Calculated properties

The (150) surface of SrRuSi2 (Cmcm) was studied in r2SCAN meta-GGA, where its work function equals 3.66 eV.
CuCd2GaS4 (I-42m, #121) was studied in HSE06 hybrid DFT, where its calculated band gap equals 1.90 eV.